DFT results

Crystal; Case; Theory; Remark; Result
SiO2 on pseudomorphic Si0.75Ge0.25(001) with the in-plane lattice constant of Si; Si dangling bond (backed by two Si and one Ge, a model of the Pb1 centre) near the interface, 1.0 Å into the Si0.75Ge0.25 from interface 1, total charge 0, reaction: Si-H + H′2 → Si-H′ + HH′; r2SCAN+rVV10 + transition-state theory with a kT/h prefactor; "one path at one site in one model; the same calculation in HSE06 missed its lab check"; "common logarithm of the forward rate coefficient in s⁻¹, with zero-point correction, at 125 °C -18.7; common logarithm of the forward rate coefficient in s⁻¹, with zero-point correction, at 400 °C -5.6; log10 of the backward rate constant in s⁻¹, including ZPE correction, at 125 °C -21.0; log10 of the backward rate constant in s⁻¹, including ZPE correction, at 400 °C -6.9"
single N-for-O substitution in an amorphous oxide with cation composition In:Ga:Zn = 2:1:2; O site, pre-defect bonds 1.93/1.93 Å to Zn and 2.16/2.22 Å to In, EF = EC, vs. ½N2 and ½O2; DD-PBE0; "a learned potential made the glass; not checked against measurements, and a related check on crystals missed; a single hole may be bound too weakly; one site in one model"; E_f (q = 0) 5.01 eV
corundum (Al2O3); silicon-for-aluminum substitution next to hydrogen in an interstitial position (Si_Al–H_i), charge -1, spin 1/2, about C3 symmetry, nucleus: Al with 6 O at 1.78 to 1.99 Å, 3.94 Å from the atom with the most spin, mean of 3 alike; hybrid DFT (HSE06); -; "aluminum-27 nuclear quadrupole coupling eQV_zz/h -5.95 MHz; quadrupole asymmetry parameter 0.47; atomic spin population (Voronoi partitioning) 0.002 electrons; Ns↑ − Ns↓ in the atom's PAW sphere 0.001 electrons; p-projected spin magnetization within the atom's PAW sphere 0.001 electrons; Nd↑ − Nd↓ in the atom's PAW sphere 0.001 electrons"
AlH2* → AlH* + H* on Pt(111); -; harmonic transition-state theory on rev-vdW-DF2; "this method missed its lab check on barriers; a bond is so stretched that an adsorbate may be little more than its pieces"; "log10 of the forward rate constant in s⁻¹ at 200 °C 12.6; log10 of the forward rate constant in s⁻¹ at 300 °C 12.7; log10 of the forward rate constant in s⁻¹ at 400 °C 12.7"
ScF3(100) at its fivefold site; reaction Sc(Me2amd)* + F* + H(Me2amd)(g) → Sc(Me2amd)2* + HF(g) (Me2amd = N,N'-dimethylacetamidinate) at a top Sc atom (originally bonded to 5 F), 1.62 nm² cell; RPBE//r2SCAN+rVV10; "not checked against measurements; a state may be metastable; crowded by its periodic images"; energy change on ligand uptake 2.52 eV
clean (001) face of TiSi2 in the C54 structure; "surface Ti atom (bonded to 8 Si, and to C of the adsorbate; level with the adsorbate-free surface's top heavy atom; one of 2 alike) beside intact adsorbed C2H4, adsorbed at an areal density of 0.64/nm²"; PBEsol ΔSCF on r2SCAN+rVV10 geometries; "its lab check passed, but had no case like this; the thin slab distorts; the surface is metastable, as it has a lower form"; titanium 2p3/2 core-electron binding energy shift (ΔCEBE) from the same level in the substrate 0.36 eV
aqueous cleavage of the Si-N bond of Si(NHSiH3)3-NH2 (a cluster model of silicon nitride) by HO2⁻ (keeping its O-O bond); 3 extra explicit H2O, [etchant] = 1 M, associative pathway; LC-ωPBE-D3(BJ)/SMD//B3LYP-D4; "this method missed its lab check; the change with temperature is unreliable; ωB97M-V's Si-N barriers are far below those from measured etch rates"; log10(k_Eyring/s⁻¹) per bond at 80 °C with 1 mol/L etchant 3.0
Cl substituting for Si at the coincidence interface of tetragonal WSi2(110) with Si-terminated 3C-SiC(111); A = 0.71 nm² per solute, coincidence lattice of 4:9 surface meshes, azimuthal rotation 0.2°, SiC strained by -1.7% and -2.5%; DFT (r2SCAN); "not checked against measurements; an idealized interface, with no sites tried inside the SiC"; impurity segregation energy at the most favourable site with respect to a substitutional lattice site in bulk WSi2 (negative = exothermic) -3.62 eV
*CH3N(CH3)CH2CHNCH3 → *CH3N(CH3)CH2CNCH3 + *H on CoSi2(111) (Si-terminated); -; RPBE//rev-vdW-DF2; not checked against measurements; ΔEr (each adsorbed species calculated separately) -0.18 eV
O vacancy in a stack of monoclinic ZrO2(010) sandwiched between TiN(001) electrodes; in m-ZrO2, 7.2 Å from the outermost atomic plane of the electrode at interface 1, coordinated by 3 Zr, 9.2×10¹³ cm⁻²; DFT (r2SCAN); "one site in one model; includes a wider rearrangement of the stack; not checked against measurements"; "formation energy with EF at the electrode Fermi level, relative to O2 molecules 6.05 eV; reaction energy for O scavenging from this site by an existing N vacancy in the electrode (negative = exothermic) 1.48 eV; O transfer energy from this site to the nearer interface (negative = favourable) 0.52 eV"
clean RuAl(110) slab; "surface Ru atom (bonded to 6 Al and 4 Ru, and to Cl of the adsorbate; 0.1 Å above the adsorbate-free surface's top heavy atom; one of 2 alike) beside reacted SiCl2 (split into ClSi (on Al and Ru) and Cl (on Al and Ru)), adsorbed at an areal density of 1.00/nm²"; PBEsol ΔSCF on r2SCAN+rVV10 geometries; "its lab check passed, but had no case like this; its calibration, in a metal, may not carry over; other products may be lower"; Fermi-referenced Ru 3d5/2 XPS binding energy calibrated to a single measured peak 278.68 eV
gas-phase reaction GeH3(NEtMe) → GeH3(NHMe) + C2H4; -; transition-state theory on ωB97M(2)//PBE0-D3(BJ); not checked against measurements; "log10[k∞(200 °C)/s⁻¹] -16.9; log10[k∞(300 °C)/s⁻¹] -11.6; log10[k∞(400 °C)/s⁻¹] -7.9"
gaseous TiF4(PMe3)⁻; doublet, anion of: tetrafluoro(trimethylphosphine)titanium; ωB97X-D3(BJ); -; "highest Hirshfeld spin population among the fluorine atoms 0.04; Hirshfeld spin density on the trimethylphosphine ligand 0.02"
near-interface N dangling bond with three Ga back bonds for Si3N4 on polar-oriented GaN; 0.9 Å into the GaN from interface 2, the N face, (000-1), of GaN against Si3N4, total charge 0, reaction: N• + H2 → N-H + H; HISS; "one path at one site in one model; the released atom ends up bonded, not free; an end point may not be fully relaxed; the path dips below its end; not checked against measurements"; energy change from the isolated neutral dangling bond and gaseous H2 to the final state -0.47 eV
the gas-phase reaction Al(CH2SiMe3)Cl2 → AlCl2 + CH2SiMe3; -; PBE0-D3(BJ); not checked against measurements; "bond dissociation enthalpy at 298 K 346.5 kJ mol⁻¹; entropy change of the reaction at 298 K and 1 bar 193 J/(mol K)"
a-Ga-Zn-O (cation ratio Ga:Zn = 1:1); "O atom (neighbours Ga at 1.83 Å (which has 4 O), Zn at 1.94 Å (4 O), Zn at 2.02 Å (4 O); 3.4 Å from the defect) at an O vacancy (charge 0; the missing O was bonded to 1 Ga and 3 Zn; nearest metals Ga at 1.6 Å, Zn at 1.8 Å, Zn at 2.5 Å, Zn at 2.7 Å and Ga at 3.6 Å)"; HSE06 on r2SCAN geometries; "such values missed their lab check; a learned potential made the glass"; "¹⁷O quadrupolar coupling constant C_Q 3.95 MHz; η (EFG) 0.57"